Calculated properties

- Al₂B₃N₄As [Imm2]: DFT-r2SCAN bulk elastic modulus 233 GPa
- MgAgAs (magnesium silver arsenide) [P4/nmm]: DFT-HSE06 bulk elastic modulus 73 GPa
- Ba₂AgCuP₂ (barium silver copper phosphide) [P6̄m2]: PET-OMat-S (machine-learned potential) bulk elastic modulus 53 GPa
- Mg₂LiGaS₄ (magnesium lithium gallium sulfide) [I4̄2m]: PET-MAD-S 1.6 (machine-learned potential) bulk elastic modulus 51 GPa